Mn2TiV3(PO4)6(10-11) (No. 146) (top layer O, then P, O (out of MnO2), O, O, V, O and P and, on the other side, top layer O, then PO, MnO (out of MnO2) and O) was studied in r2SCAN, where its mean E_surf equals 1.38 J/m2 and its average tensile surface stress (τ_11 + τ_22)/2 equals 0.9 N/m. Within r2SCAN, Mg23Al30(0001) (No. 148) (top layer 3 Al, then Mg and, on the other side, top layer 6 Mg, then 3 Al) is found to have a mean E_surf of 0.87 J/m2 and an average tensile surface stress (τ_11 + τ_22)/2 of 0.7 N/m. PrAlGe(001) (No. 109) (top layer half a plane of Al, then Pr and, on the other side, top layer half a plane of Al, then Ge) was studied in r2SCAN, where its mean E_surf equals 1.39 J/m2 and its average tensile surface stress (τ_11 + τ_22)/2 equals 1.4 N/m. Within r2SCAN, MgRh6As4(10-10) (No. 187) (top layer Mg, then 2 Rh and, on the other side, top layer Rh, then 2 As) is found to have a mean E_surf of 1.39 J/m2 and an average tensile surface stress (τ_11 + τ_22)/2 of 2.4 N/m. Within r2SCAN, full-Heusler Fe2NbAl(100) (No. 225) (top layer 2 Fe, then NbAl and, on the other side, top layer NbAl, then 2 Fe) is found to have a mean E_surf of 3.56 J/m2 and an average tensile surface stress (τ_11 + τ_22)/2 of 3.8 N/m. Within r2SCAN, Y5Al3C4(210) (No. 127) (top layer Y, then Y and YAlC2 and, on the other side, top layer YC, then Al) is found to have a mean E_surf of 1.57 J/m2 and an average tensile surface stress (τ_11 + τ_22)/2 of 1.0 N/m. Within r2SCAN, YCo2In(100) (No. 51) (top layer Co, then YCoIn and, on the other side, top layer YCoIn, then Co) is found to have a mean E_surf of 1.47 J/m2 and an average tensile surface stress (τ_11 + τ_22)/2 of 2.1 N/m. Within r2SCAN, Ba3Lu2O7(105) (No. 139) (top layer BaLu2O2, then Ba and, on the other side, top layer Ba, then 5 O) is found to have a mean E_surf of 0.78 J/m2 and an average tensile surface stress (τ_11 + τ_22)/2 of 0.1 N/m. Within r2SCAN, Mg7Zr(001) (No. 139) (top layer Mg, then Mg and, on the other side, top layer 2 Mg, then MgZr) is found to have a mean E_surf of 0.77 J/m2 and an average tensile surface stress (τ_11 + τ_22)/2 of 0.2 N/m. The (001) surface of Sc5AsS4 (Immm) (ending in half a plane of ScS over ScS, ScS and ScS and, on the other side, ending in half a plane of ScS over ScAs) was studied in r2SCAN, where its mean E_surf equals 1.02 J/m2 and its average tensile surface stress (τ_11 + τ_22)/2 equals 1.1 N/m. Within r2SCAN, the (110) surface of NbRhPt4 (Cmmm) (ending in Rh over Pt and, on the other side, ending in Pt over Pt and Nb) is found to have a mean E_surf of 2.46 J/m2 and an average tensile surface stress (τ_11 + τ_22)/2 of 2.6 N/m. Within r2SCAN, LaNi2Rh3(10-11) (No. 191) (top layer half a plane of Ni, then Rh and, on the other side, top layer half a plane of Ni, then LaRh2) is found to have a mean E_surf of 2.03 J/m2 and an average tensile surface stress (τ_11 + τ_22)/2 of 2.0 N/m. Ca3Au3In(101) (No. 62) (top layer Ca, then Au2In and, on the other side, top layer Ca, then Ca and Ca) was studied in r2SCAN, where its mean E_surf equals 0.81 J/m2 and its average tensile surface stress (τ_11 + τ_22)/2 equals 0.8 N/m. Within r2SCAN, ZrRuIrGa(111) (No. 216) (top layer Zr, then Ir and, on the other side, top layer Ru, then Ga) is found to have a mean E_surf of 2.58 J/m2 and an average tensile surface stress (τ_11 + τ_22)/2 of 3.3 N/m. Within r2SCAN, Al2Ti5N3(0001) (No. 166) (top layer Ti, then N and Ti and, on the other side, top layer Al, then Ti, N and Ti) is found to have a mean E_surf of 2.37 J/m2 and an average tensile surface stress (τ_11 + τ_22)/2 of 1.8 N/m. Within r2SCAN, hexagonal tantalum diboride(0001) (top layer Ta, then 2 B and, on the other side, top layer 2 B, then Ta) is found to have a mean E_surf of 2.60 J/m2 and an average tensile surface stress (τ_11 + τ_22)/2 of 1.9 N/m. Mg2RhPt(100) (No. 225) (top layer RhPt, then 2 Mg and, on the other side, top layer 2 Mg, then RhPt) was studied in r2SCAN, where its mean E_surf equals 1.98 J/m2 and its average tensile surface stress (τ_11 + τ_22)/2 equals 0.7 N/m. antiperovskite MgCo3C(110) (No. 221) (top layer 2 Co, then MgCoC and, on the other side, top layer MgCoC, then 2 Co) was studied in r2SCAN, where its mean E_surf equals 2.32 J/m2 and its average tensile surface stress (τ_11 + τ_22)/2 equals 1.5 N/m. Ag4InP10(0001) (No. 160) (top layer Ag3P, then 3 P and, on the other side, top layer Ag, then 3 P) was studied in r2SCAN, where its mean E_surf equals 0.50 J/m2 and its average tensile surface stress (τ_11 + τ_22)/2 equals -0.4 N/m. Sr2Pd2Al(100) (No. 43) (top layer half a plane of Al, then Sr) was studied in r2SCAN, where its mean E_surf equals 0.84 J/m2 and its average tensile surface stress (τ_11 + τ_22)/2 equals 0.9 N/m. Within r2SCAN, Lu5Ru2O12(001) (No. 12) (top layer Lu, then 2 O, Lu and 2 O and, on the other side, top layer O, then LuO) is found to have a mean E_surf of 1.51 J/m2 and an average tensile surface stress (τ_11 + τ_22)/2 of -0.9 N/m. WFe4Pt(100) (No. 216) (top layer 2 Fe, then W and, on the other side, top layer Pt, then 2 Fe) was studied in r2SCAN, where its mean E_surf equals 2.66 J/m2 and its average tensile surface stress (τ_11 + τ_22)/2 equals 2.3 N/m. Cu2CdSnSe2S2(010) (No. 42) (top layer S, then 2 Cu and, on the other side, top layer CdSnSe2, then S) was studied in r2SCAN, where its mean E_surf equals 0.48 J/m2 and its average tensile surface stress (τ_11 + τ_22)/2 equals 0.5 N/m. Within r2SCAN, CsCl-type VRu(100) (top layer Ru, then V and, on the other side, top layer V, then Ru) is found to have a mean E_surf of 2.64 J/m2 and an average tensile surface stress (τ_11 + τ_22)/2 of 2.6 N/m.